DFT results

| compound | system | theory | remark | distance between the tungsten solute and its closest aluminum neighbor [angstrom] | distance between the tungsten solute and its closest scandium neighbor [angstrom] | Q_Bader(W solute) [e] | V_Voronoi of the W solute [Å³] |
|---|---|---|---|---|---|---|---|
| W on Al sites at the coincidence-matched interface of N-terminated wurtzite AlN(000-1) with Al3Sc(111) | most stable site, one solute atom per 1.16 nm², matched at 4:13 surface cells, rotated by 13.9°, AlN strained by 3.2% and 3.2% | r2SCAN meta-GGA | an idealized interface, with no sites tried inside the AlN | 2.57 | 2.85 | -2.35 | 16.6 |